DFT results

formula  symmetry  case  functional  WF [eV]
Ta4VGe3  I4/mcm  (211) surface  r2SCAN meta-GGA  4.4
rhombohedral C2Sc2Zr  R-3m  (0001) surface plane  r2SCAN meta-GGA  4.2
monoclinic ordered ScTe0.8Se0.2  C2/m  (101) surface plane  r2SCAN meta-GGA  3.1
hexagonal GaNV2  P6_3/mmc  (10-13) surface plane  r2SCAN meta-GGA  4.2
hexagonal NPdTi2  P6_3/mmc  (10-12) surface plane  r2SCAN meta-GGA  3.6
orthorhombic Hf2N  Pnnm  (211) surface plane  r2SCAN meta-GGA  3.3
tetragonal Ga2Th  I4_1/amd  (103) surface plane  r2SCAN meta-GGA  4.1
orthorhombic NTiZr2  Immm  (103) surface plane  DFT (PBEsol)  3.6
MnGa4  Im-3m  (321) surface  r2SCAN meta-GGA  4.3
orthorhombic CoRu  Pmma  (100) surface plane  r2SCAN meta-GGA  4.9
monoclinic Ni7Ta2  C2/m  (11-1) surface plane, no spin  r2SCAN meta-GGA  4.5
orthorhombic PdSiTi  Pnma  (001) surface plane  r2SCAN meta-GGA  4.2
orthorhombic Cu2GaLa2  Immm  (001) surface plane  r2SCAN meta-GGA  2.0
orthorhombic BPd3  Pnma  (031) surface plane  RPBE  4.8
Mn3N  P6322  (11-22) surface  r2SCAN meta-GGA  3.7
hexagonal ErMn6Sn6  P6/mmm  (10-13) surface plane  RPBE  4.3
tetragonal AlTi2Zn  P4/mmm  (110) surface plane  r2SCAN meta-GGA  4.0
cubic HfIr2Mg  Fm-3m  (210) surface plane  r2SCAN meta-GGA  3.9
tetragonal Ga3NbZr4  I4/mcm  (310) surface plane  r2SCAN meta-GGA  3.9
WGeAs  C2/m  (10-1) surface  DFT-LDA  4.9
orthorhombic AlAu3Cu4  Immm  (112) surface plane  r2SCAN meta-GGA  4.7
ScBC  P63/mmc  (0001) surface  r2SCAN meta-GGA  3.8
cubic Pt4Rb3Tl4  I-43m  (110) surface plane  RPBE  1.9
hexagonal Co3Mn2Th  P6/mmm  (21-30) surface plane  r2SCAN meta-GGA  3.4